First-principles data

DFT-r2SCAN predicts that Hf4 Ir1 Os3 in Im-3m has an enthalpy of formation of -0.8 eV per atom.
DFT-r2SCAN gives Hf3Ta2N4 in P63/mmc an enthalpy of formation of -1.6 eV per atom.
r2SCAN+rVV10 predicts that Ga1 Ni8 Ti1 in P4/m has an enthalpy of formation of -0.2 eV per atom.
r2SCAN+D4 gives AlOBr in Pca21 an enthalpy of formation of -2.4 eV per atom.
DFT-r2SCAN gives YbOsB2 in Pnma an enthalpy of formation of -0.6 eV per atom.
DFT-r2SCAN predicts that UNiGe in Imm2 has an enthalpy of formation of -0.5 eV per atom.
r2SCAN+rVV10 gives Li2Mn3Te4 in C2/m an enthalpy of formation of -0.7 eV per atom.
DFT-r2SCAN predicts that Al4 As5 In1 in I-4 has an enthalpy of formation of -0.6 eV per atom.